First-principles data

| Crystal | Symmetry | System | Theory | Remark | Result |
|---|---|---|---|---|---|
| Rb2SbBr6 (rubidium hexabromoantimonate(IV)) | Fm-3m | geometry optimized at the r²SCAN level | r²SCAN + spin-orbit coupling + Boltzmann transport with a constant mean free path | the same calculation in r2SCAN missed its lab check; without dispersion, so weakly bound layers or chains may lie too far apart | 295 K ordinary Hall coeff. (low field, − for electrons, + for holes) -5.94 ×10⁻¹⁰ m³/C |
| gas-phase reaction Al(C2H5)2Cl → AlH(C2H5)Cl + C2H4 | - | - | ωB97M-V//PBE0-D3(BJ) | this method missed its lab check on main-group barriers | ΔH‡ at 298 K for one step 139.5 kJ mol⁻¹ |
| InGaZnO4 (amorphous) | - | O atom (bonded to 1 In and 2 Ga; 2.85 Å from the defect) at interstitial H (charge -1; as H on metal; nearest metals In at 1.8 Å, In at 2.0 Å, Ga at 3.0 Å, Ga at 3.0 Å and In at 3.1 Å) | HSE06 on r²SCAN geometries | such values missed their lab check; a learned potential made the glass; usually not the lowest form at this charge; includes a lasting rearrangement of the glass | ¹⁷O NMR quadrupolar coupling parameter C_Q 5.54 MHz |
| gaseous V(O)H⁺ | - | doublet, cation of: hydridooxovanadium | ωB97X-D3(BJ) | - | energy of zero-point vibrations 0.239 eV |
| an adlayer of Al(CH3) on Al/Ni-terminated NiAl(110) | - | 0.94 nm² cell | RPBE//rev-vdW-DF2 | not checked against measurements | mean reaction energy per adsorbate for forming the adlayer from Al(s), CH4(g) and H2(g), at 1.1 nm⁻² -0.04 eV; mean reaction energy per adsorbate for forming the adlayer from Al(s), CH4(g) and H2(g), at 2.1 nm⁻² -0.06 eV; mean reaction energy per adsorbate for forming the adlayer from Al(s), CH4(g) and H2(g), at 3.2 nm⁻² -0.05 eV; mean reaction energy per adsorbate for forming the adlayer from Al(s), CH4(g) and H2(g), at 4.3 nm⁻² -0.05 eV; mean reaction energy per adsorbate for forming the adlayer from Al(s), CH4(g) and H2(g), at 5.3 nm⁻² -0.02 eV; mean reaction energy per adsorbate for forming the adlayer from Al(s), CH4(g) and H2(g), at 6.4 nm⁻² 0.02 eV |
| the reaction (EtCp)* → cyclo[C(CHCH3)CHCHCHCH]* + H* on Al-terminated RuAl(100) | - | - | RPBE//rev-vdW-DF2 | not checked against measurements | surface reaction energy ΔE, each adsorbate in its own cell -0.14 eV |
| clean NiSi(010) (Pnma setting, b the shortest axis) | - | Cl atom (bonded to Si of the surface) of reacted SiMe3Cl (split into C3H9Si (on Si) and Cl (on Si)), adsorbate coverage of 0.89 per nm² | PBEsol ΔSCF on r²SCAN+rVV10 geometries | its lab check passed, but had no case like this; the thin slab distorts; the surface is metastable, as it has a lower form; other products may be lower | Cl 2p3/2 XPS peak position on a Fermi-referenced binding-energy scale calibrated with one measured line 198.70 eV |
| β-silicon nitride | - | phosphorus at the silicon position (P_Si), each chemical potential set to the energy per atom of the pure element | rev-vdW-DF2 with HSE06 band edges | not checked against measurements | formation energy ΔEf with the Fermi level at the center of the bandgap 3.02 eV; ground-state defect charge for EF − EV = Eg/2 1 e |
| an extra Li atom in amorphous ZrO2 | - | Fermi level at mid-gap | HSE06 on r²SCAN geometries | not checked against measurements; a learned potential made the glass | energetically favoured charge state 1 e |
| bare (10-10) face of AlN | - | C atom (in C2H6N; bonded to 3 H and N; C-N 1.47 Å) of the adsorbed product of the step Hf(NMe2)4 → Hf(NMe2)3* + NMe2*, adsorbate coverage of 1.08 per nm² | PBEsol ΔSCF on r²SCAN+rVV10 geometries | not checked against measurements; the product may have lower forms | C 1s binding energy shift relative to C bonded to 3 H and one N in gas-phase TDMAH -0.99 eV |
| amorphous In-Ga-Zn oxide (In:Ga:Zn = 4:2:3) | - | In atom (bonded to 5 O; 3.93 Å from the defect) at an O vacancy holding one H (charge -1; as H on metal; the missing O was bonded to 1 In, 1 Ga and 1 Zn; nearest metals Ga at 1.4 Å, In at 1.8 Å, Zn at 2.2 Å, In at 3.2 Å and Zn at 3.3 Å) | r2SCAN meta-GGA | not checked against measurements; a learned potential made the glass; it may ionize in a larger cell; metals trap two of the electrons, and in HSE06 such forms are almost never as stable as charge +1; without the cell's charged background, about 0.2 eV higher per unit of positive charge; with the core hole its sign may differ | initial-state indium 1s core-electron binding energy minus its mean value in the film without defects 0.21 eV; In 1s binding energy shift in the initial-state approximation, relative to the same atom without the defect 0.01 eV |
| gas-phase reaction SeCl(NH2) → SeCl + NH2 | - | - | a collision-limit estimate on r²SCAN-D4//PBE0-D3(BJ) | not checked against measurements | log10 of an upper bound on the high-pressure rate constant in s⁻¹ at 200 °C -9.9; log10 of an upper bound on the high-pressure rate constant in s⁻¹ at 300 °C -5.2; log10 of an upper bound on the high-pressure rate constant in s⁻¹ at 400 °C -1.8 |
| SrTiO3 in its perovskite form | - | (110) film clamped to the lattice of BaSnO3, space group Cc, pseudocubic axes a ≤ b | r²SCAN+rVV10 | not checked against measurements; the cell is polar, so this may be a frozen ferroelectric's response; omits the quantum motion that keeps real SrTiO3 non-polar | ionic polarization P_ion (nominal charges) 39.0 μC/cm2 |
| zinc-blende AlP | F-43m | O on P's site, charge +1, O relaxed off the site, no free-carrier scattering, 1e20 defects/cm³ | r²SCAN + T-matrix and Boltzmann transport | this method missed its lab check on dopants that give free carriers; the defect's scattering is probably a little low | LTC at 300 K with the defect modelled solely by changes in interatomic force constants 50.4 W/mK |
| Ir (iridium) | Fm-3m | cobalt diffusing by the vacancy mechanism, substitutional on the Ir site, paired with V_Ir | PBEsol on r²SCAN geometries | - | μ(Co) at the transition state 0.63 μB |
| amorphous In-Ga-Zn-O (In:Ga:Zn = 2:1:1) | - | In atom (neighbours O at 2.05, 2.14, 2.17, 2.32, 2.42 and 2.42 Å; nearest metal Zn at 3.19 Å; 2.65 Å from the defect) at interstitial H (charge +1; as a hydroxyl; nearest metals In at 2.6 Å, In at 2.7 Å, In at 2.7 Å, Zn at 2.8 Å and Ga at 3.2 Å) | r2SCAN meta-GGA | such values missed their lab check, which had only other elements; a learned potential made the glass | ¹¹⁵In quadrupolar coupling constant C_Q -327 MHz; ηQ 0.65 |
| bare (100) face of TiN | - | reaction [C2H3O2]* + Mo(cht)(CO)3 → [C2H3O2]Mo(cht)(CO)2* + CO (Mo(cht)(CO)3 = tricarbonyl(cycloheptatriene)molybdenum) at a full inhibitor layer of acetic acid (bound by AcOH → C2H3O2* + ½ H2; 5.6 per nm²), less one molecule per cell,, in-plane cell area 1.78 nm² | optB88-vdW//r²SCAN+rVV10 | not checked against measurements | ΔE_rxn (separated reactants → adsorbed products) 0.93 eV; ΔE_rxn (separated reactants → separated products) 1.06 eV |
| [1-210](30-34) STGB of hcp Os | - | - | DFT (PBEsol) | the same calculation in r2SCAN missed its lab check | σGB (grain boundary energy) 2.426 J/m² |
| HfSiO4 | I41/amd | vacancy of Hf, charge +2, spin 1, about C2 symmetry, nucleus: Si with 4 O at 1.60 to 1.70 Å, 1.7 Å from the atom with the most spin, mean of 2 alike | PBEsol on HSE06 geometries | the state is in doubt; the isotropic part lacks core polarization | ²⁹Si isotropic hyperfine coupling constant 14.2 MHz; b(²⁹Si) (A∥ = a + 2b) -0.41 MHz |
| gas-phase dissociation HfCpF → HfCp + F | - | - | r²SCAN-D4//ωB97X-D3(BJ) | not checked against measurements | ΔE_diss(0 K) 7.02 eV |
| S at the Σ27 (115)[1-10] symmetric tilt grain boundary in fcc Cu | - | sitting substitutionally on Cu positions, solute excess counted as 3.01 solute atoms per nm² | r2SCAN meta-GGA | may depend on the cell's size; the solute changed the boundary's structure | shortest S–Cu interatomic distance 2.32 Å; nearest-neighbor S-S distance (shortest) 2.53 Å; Bader partial charge on the S solute -0.54 e; normal expansion relative to the clean grain boundary 0.44 Å |
| densified non-crystalline SiO2 | - | one CH4 molecule, saddle-point configuration at one amorphous cell's Si10O10 ring bottleneck, nearest atom 2.04 Å from the center in the gas-free matrix, minimum penetrant–matrix distance H–O 2.18 Å | r²SCAN+rVV10 | the glass is a bond-switching model | harmonic vibrational frequency of the guest's 13th highest mode with the glass atoms frozen 250 cm-1; harmonic vibrational frequency of the guest's 14th highest mode with the glass atoms frozen 250 cm-1 |
| Mo(110) surface with a 1/2 ML (2×1) oxygen overlayer in threefold sites | - | Ru atom (in C8H10O2Ru; bonded to 6 C, and to O and 2 Mo of the surface) of reacted tricarbonyl(2,3-dimethylbutadiene)ruthenium (split into C8H10O2Ru (on Mo and O) and CO (on Mo)), adsorbate coverage of 0.89 per nm² | r²SCAN ΔSCF on r²SCAN+rVV10 geometries | its lab check passed, but had no case like this; its calibration, in a metal, may not carry over; other products may be lower; less sure for a transition metal in a compound | Ru 3d5/2 XPS peak position on a Fermi-referenced binding-energy scale calibrated with one measured line 280.64 eV |
| the reaction SiH3N(CH3)2* → SiH2N(CH3)2* + H* on Si-terminated IrSi(011) (axes b < a < c) | - | - | rev-vdW-DF2 | this method missed its lab check; a pose with a barely broken bond is lower; it probably has a faster way to split; the saddle is mainly another motion than the bond's breaking | activation barrier relative to the adsorbed reactant 0.06 eV |